First-principles data

Calculations on MoSbO4 (space group P-421m) with HSE yield a formation energy from the elements of -1.51 eV/atom.
With r²SCAN+rVV10, we obtain for NbTaIrO7 (space group P21/c) a formation energy from the elements of -2.40 eV/atom.
With r²SCAN, we obtain for Ru2Fe8Ba5As10 (space group I4/m) a formation energy from the elements of -0.65 eV/atom.
With r²SCAN+rVV10, we obtain for RhCo2Sb3 (space group P63/mcm) a formation energy from the elements of -0.19 eV/atom.
Calculations on Mo6TiN2S6 (space group R-3) with r²SCAN yield a formation energy from the elements of -0.61 eV/atom.
Calculations on ScFe2CaN3 (space group P-4m2) with r²SCAN yield a formation energy from the elements of -0.96 eV/atom.
Calculations on BeHgO2 (space group P1) with r²SCAN+rVV10 yield a formation energy from the elements of -1.60 eV/atom.
With r²SCAN+U, we obtain for VPdF5 (space group P42/mnm) a formation energy from the elements of -2.39 eV/atom.
With r²SCAN, we obtain for Fe3NbScGe (space group P63mc) a formation energy from the elements of -0.28 eV/atom.
Calculations on NiPd3Au7 (space group Cm) with GGA-PBEsol yield a formation energy from the elements of -0.04 eV/atom.
Calculations on WGa9 (space group Cm) with r²SCAN yield a formation energy from the elements of 0.03 eV/atom.
With r²SCAN+U, we obtain for MoMn2O6 (space group P-1) a formation energy from the elements of -1.97 eV/atom.
With r²SCAN+rVV10, we obtain for Si3As2S3 (space group P-1) a formation energy from the elements of -0.42 eV/atom.
With r²SCAN+rVV10, we obtain for LaGeO6P (space group P21/c) a formation energy from the elements of -2.79 eV/atom.
Calculations on Ni2YLaTe5 (space group C2) with r²SCAN+rVV10 yield a formation energy from the elements of -1.03 eV/atom.
With r²SCAN+rVV10, we obtain for Fe2SeS2 (space group P-1) a formation energy from the elements of -0.46 eV/atom.
Calculations on Al3SrB (space group Amm2) with r²SCAN yield a formation energy from the elements of -0.29 eV/atom.
With r²SCAN+D4, we obtain for HgSe (space group P-3m1) a formation energy from the elements of -0.14 eV/atom. Experiment gives HgSe (α, F-43m) a formation enthalpy of -58 kJ/mol (298 K, average of high-temperature measurements, third law vapour pressure).
Calculations on In2FeSi (space group P42/mnm) with r²SCAN yield a formation energy from the elements of 0.16 eV/atom.
Calculations on FeBiO4 (space group P2/c) with r²SCAN+U yield a formation energy from the elements of -1.28 eV/atom.
Calculations on Co4Nb5Ge (space group P4/mmm) with r²SCAN yield a formation energy from the elements of -0.10 eV/atom.
With r²SCAN, we obtain for Ga5Ge2 (space group R3m) a formation energy from the elements of 0.00 eV/atom.
Calculations on Mg3Sb2As4 (space group C2/m) with r²SCAN+rVV10 yield a formation energy from the elements of -0.30 eV/atom.
With r²SCAN+rVV10, we obtain for SnTe2 (space group P-3m1) (NSP calculation) a formation energy from the elements of -0.14 eV/atom.
Calculations on Zr4N5 (space group C2/m) with r²SCAN yield a formation energy from the elements of -1.84 eV/atom.
Calculations on AgCo2Zr (space group P3) with r²SCAN yield a formation energy from the elements of -0.14 eV/atom.
With r²SCAN, we obtain for o-P2O5 a formation energy from the elements of -2.11 eV/atom. In the lab, P2O5 (Fdd2) shows a formation enthalpy of -3096 kJ/mol for P4O10 (orthorhombic, 298 K).
With r²SCAN, we obtain for BaBiCuF7 (space group P1) a formation energy from the elements of -2.84 eV/atom.
Calculations on Mg3O2Se (space group Cmcm) with r²SCAN+rVV10 yield a formation energy from the elements of -2.39 eV/atom.
With r²SCAN, we obtain for NaPb3PmO5 (space group P-1) a formation energy from the elements of -1.83 eV/atom.
With r²SCAN, we obtain for MoSr2O5 (space group P212121) a formation energy from the elements of -2.83 eV/atom.
Calculations on Rh2Y3Ge (space group Pnma) with r²SCAN yield a formation energy from the elements of -0.87 eV/atom.